- amorphous phase of ZnSnO₃, reaction Zn-O + H2O → Zn-OH + H-O of one molecule with one Zn-O bond, at one 2.06 Å bond picked as typical, with the attacked Zn bonded to 4 O, and the leaving O to 3 Zn and 1 Sn at angles of 86°, 109° and 118° to the bond: PBE0-D3(BJ) on r²SCAN+rVV10 geometries (remark: a learned potential made the glass) theoretical gamma-point energy gap of the simulation cell before exposure to the molecule 3.16 eV, theoretical zone-centre energy gap of the cell before the neighbouring molecule reacts 3.13 eV, theoretical E_g(Γ) at the transition state 3.02 eV, theoretical band gap E_g of the simulation cell (Γ point, product) 3.01 eV
- clean Ta(110) single-crystal surface, ordered monolayer of the carboxylic acid C7H5F9O2 (R-COOH → RCOO* + ½ H2, R = 1H,1H,2H,2H-perfluorohexyl): optB88-vdW on rev-vdW-DF2 geometries (remark: not checked against measurements; a small difference, which magnifies errors; at one density or more, a carboxylate has bent over, and binds through its carbon too) ΔE per added molecule (2.61 → 3.26 molecules/nm², ΔE < 0 favorable) -5.5 eV, ΔE per added molecule (3.26 → 3.72 molecules/nm², ΔE < 0 favorable) -2.4 eV
- low-density amorphous InGaZnO₄ (5.53 g/cm³), O atom (bonded to 2 In and 1 Zn; 3.91 Å from the defect) at interstitial H (charge +1; as a hydroxyl; nearest metals In at 2.5 Å, In at 2.6 Å, Ga at 2.9 Å, In at 3.2 Å and In at 3.5 Å): HSE06 on r²SCAN geometries (remark: such values missed their lab check; a learned potential made the glass; the sign means little, as η is near 1) C_Q(¹⁷O) 3.14 MHz
- Au segregant at the N-terminated Cu(111)/WC-type TaN(0001) coincidence interface, substituting on the most compressed Cu site, one solute atom per 0.66 nm², matched at 4:3 surface cells, rotated by 30°, TaN strained by -0.6% and -0.6%: r²SCAN (remark: not checked against measurements; an idealized interface, with no sites tried inside the TaN) E_seg relative to a substitutional site in bulk Cu (negative if bound) 0.66 eV
- amorphous phase of Hf₂Si₂O₅N₂, reaction Hf-O + HBr → Hf-Br + H-O of one molecule with one Hf-O bond, at one 2.01 Å bond picked for a low transition state, with the attacked Hf bonded to 5 O and 1 N, and the leaving O to 1 Si and 2 Hf at angles of 94° and 162° to the bond: r²SCAN+rVV10 (remark: this method missed its lab check on reaction energies; a learned potential made the glass; other bonds change too; the search is unsure in glasses with a metal; the molecule falls apart with no barrier) ΔG of reaction at 25 °C, 1 bar per gas 0.73 eV, ΔG of reaction at 400 °C, 1 bar per gas 1.34 eV, ΔG of reaction at 900 °C, 1 bar per gas 2.13 eV
- GaF3(01-12) at its fivefold site, reaction GaH2* + F* + SiH4(g) → GaH3* + SiH3F(g) at a top Ga atom (originally bonded to 5 F), 2.01 nm² cell: ωB97M-V//r²SCAN+rVV10 (remark: not checked against measurements; a state may be metastable) ΔE of ligand uptake 0.24 eV
- gas-phase reaction Cr(CO)5(NH3) → Cr(CO)5 + NH3: a collision-limit estimate on ωB97M(2)//PBE0-D3(BJ) (remark: not checked against measurements) common logarithm of an upper bound on the high-pressure-limit rate constant in s⁻¹ at 200 °C 2.6, common logarithm of an upper bound on the high-pressure-limit rate constant in s⁻¹ at 300 °C 5.2, common logarithm of an upper bound on the high-pressure-limit rate constant in s⁻¹ at 400 °C 6.9
- Ru₂Al₃ (space group No. 139), vacancy-assisted zirconium migration, starting from Zr on Ru's site and a vacancy of Ru, whose lowest pair has Zr moved to Al's site, rich limits set by the pure elements or spontaneous vacancies, ignoring other compounds: r²SCAN (remark: this method missed its lab check; diffusion in real samples may be far faster) Q with thermal equilibrium vacancies (Ru-rich limit) 5.42 eV, Q with thermal equilibrium vacancies (Al-rich limit) 3.51 eV